Ga2O3 glass, one Kr atom, at one cell's bottleneck, in a ring of 6 Ga and 6 O atoms, centred 1.23 Å from the nearest atom of the undisturbed glass, closest contact Kr to O 2.53 Å by transition-state theory on r²SCAN+rVV10 (remark: not checked against measurements; a learned potential made the glass; bonds of the glass change; a lower path may be missing; uncertain by an order of magnitude or more; a real film may be far more permeable) => log₁₀[P/(mol m⁻¹ s⁻¹ Pa⁻¹)] (that cell, dilute gas, 25 °C) -108.1, log₁₀[P/(mol m⁻¹ s⁻¹ Pa⁻¹)] (that cell, dilute gas, 200 °C) -73.4, log₁₀[P/(mol m⁻¹ s⁻¹ Pa⁻¹)] (that cell, dilute gas, 400 °C) -55.8
slab model of the tetragonal Hf0.5Zr0.5O2 (101) surface (P42/nmc, free-standing, 6 cation layers), orientation referred to a 3.6 × 3.6 × 5.2 Å cell, alternate Hf and Zr planes, clean slab, 2 Nd replacing Hf and 1 O vacancy per 45 Å² lateral cell, dopants at the surface cation layer by one-shot HSE06 on r²SCAN+rVV10 orbitals and geometries (remark: not checked against measurements; the doped film is only metastable; the k-mesh can miss a band edge; 4f levels left out) => ionization energy of the surface near the dopants 7.61 eV, ionization energy I of the face farther from the dopants 7.89 eV, surface electron affinity on the side of the slab closer to the dopants 2.05 eV, EA (far face) 2.33 eV, calculated energy gap (counting any surface states) 5.6 eV
amorphous indium zinc oxide with an atomic In:Zn ratio of 2:1, Zn atom (bonded to 4 O at 1.89 to 2.00 Å), pristine, quenched model 7 by HSE06 on r²SCAN geometries (remark: such values missed their lab check; a learned potential made the glass) => C_Q(⁶⁷Zn) 21.7 MHz
the aqueous cleavage of the Si-N bond of Si(OH)3-N(SiH3)2 (a cluster model of silicon nitride) by H2O2 (keeping its O-O bond), 3 further explicit waters, etchant at 1 mol/L, associative path by ωB97M-V/SMD//B3LYP-D4 (remark: this method missed its lab check; ωB97M-V's Si-N barriers are far below those from measured etch rates) => gas-phase electronic component of the free-energy barrier at 25 °C -33.7 kJ mol⁻¹, continuum solvation component of the Gibbs free energy barrier at 25 °C 66.8 kJ mol⁻¹, zero-point component ΔE_ZPE of the Gibbs activation energy at 25 °C 7.0 kJ mol⁻¹, ΔH_therm contribution to ΔG‡(25 °C) -6.7 kJ mol⁻¹, activation entropy term −TΔS‡ at 25 °C 68.7 kJ mol⁻¹
O2 dissociation (O2* → 2 O*) on Rh(211) with 1.7 preadsorbed Cp ligands per nm², periodic surface cell of 1.78 square nanometres by harmonic transition-state theory on rev-vdW-DF2 (remark: this method missed its lab check on clean surfaces' barriers; the search may have missed a lower arrangement of the layer; any barrier to entering the layer is left out) => log₁₀ of the reaction probability per gas-surface collision at 300 °C, without blocking by the layer 0.0
amorphous gallium zinc oxide with an atomic Ga:Zn ratio of 1:2, Zn atom (bonded to 4 O at 1.89 to 2.06 Å), pristine, quenched model 3 by r²SCAN (remark: such values missed their lab check; a learned potential made the glass) => C_Q(⁶⁷Zn) -22.6 MHz, EFG asymmetry parameter η 0.37
zinc-blende ZnS(110), with one H2S for each top Zn, a third of them split into SH and H, band of the rock of SH2 bonded to Zn (the lower in wavenumber of 2 such; 2 modes per cell) at the reacting site after the step S-H* + MoO2Cl2 → S-MoO2Cl* + HCl, 1.2 nm² cell by GGA-PBEsol (remark: the product may have lower forms) => intensity-weighted average harmonic wavenumber 631 cm-1
YAl3N4 (Cm, No. 8), Ce-for-Y substitution, atomically ordered alloy by G₀W₀@r²SCAN + r²SCAN relaxation energies (remark: less sure for a partly filled d or f shell; the host's gap may be too narrow; a doubtful quasiparticle; not converged with the cell's size; not checked against measurements) => (0/+1) donor level above the valence band 2.58 eV